the reaction Ru(EtCp)(dmpd)* → Ru(CH3C(CH)CHC(CH2)CH3)(EtCp)* + H* on Ru(10-15) (dmpd: 2,4-dimethylpentadienyl) was studied in rev-vdW-DF2, where its C-H distance in the transition state (breaking bond) equals 1.53 Å, its magnitude of the transition state's imaginary frequency (rigid slab) equals 871 cm-1, its net Bader charge on the adsorbate in the transition state equals -0.28 e and its zero-point correction to the forward barrier equals -0.11 eV.